Simulation summary

Ba2Rh2In (space group C2/c), (11-1) surface by r2SCAN+rVV10 → surface energy 0.73 J/m²
Pr4ZnSi3 (praseodymium zinc silicide) (space group Pmm2, orthorhombic) by r2SCAN meta-GGA → volume 25.3 Å³/atom
CaBiS2F (space group P4/nmm, tetragonal) by HSE06+D3 → volume 20.6 Å³/atom
ThSi2-type YSi2 (space group I41/amd), (112) surface, sites: 1 by RPA, on RPBE's structures → E_ads(H) from the RPA -0.03 eV
Ca3CdO4 (calcium cadmium oxide) (space group Cmmm, orthorhombic) by r2SCAN meta-GGA → formation energy -2.75 eV atom⁻¹
PtBiSb (platinum bismuth antimonide) (space group P2_13, cubic), (100) surface by GGA-PBEsol → surface energy 0.76 J/m²
SrGaSbO5 (space group P-1), no spin by r2SCAN meta-GGA → formation energy -2.26 eV atom⁻¹
Ruddlesden-Popper Ca3Ti2O7 by r2SCAN+U, scaled to measurement (remark: relaxed in a mixed state, so perhaps too high) → Mn²⁺ emission energy (r2SCAN+U) 2.18 eV
Ca5Pb2SbBr16 (space group P1, triclinic) by HSEsol (remark: the magnetic order is undecided) → net spin moment 0.04 Bohr magnetons per atom
hexagonal nickel(II) telluride by r2SCAN+rVV10 → crystallographic density D_x 8.59 g cm⁻³, formation energy ΔE_cp relative to the most competing phases 35 meV/atom, cohesive energy E_c 3.88 eV atom⁻¹, density of states at the Fermi energy 0.65 per eV per atom; vs lab value: density 8.08 g/cm³ (NiAs type, powder, pycnometry), cohesive energy 660 kJ/mol (heats of formation)
D03 Fe3Co (space group Fm-3m), interstitial P by r2SCAN meta-GGA (remark: sensitive to the k-mesh) → interstitial phosphorus binding energy -2.74 eV
ScVO3 (space group Pnma) by a search for hops corrected in HSE06 (with a learned potential, which alone relaxed some or all structures) → 3D migration barrier of interstitial H (HSE06) 0.793 eV